| crystal | space group | case | functional | E_form (mid-gap Fermi level, growth conditions favoring the defect) [eV] |
|---|---|---|---|---|
| Ag2TeCl6 | P-31m | interstitial H | the study of a defect (r2SCAN+rVV10, against HSE06's band edges, with one trapped carrier's self-interaction removed) | 1.18 |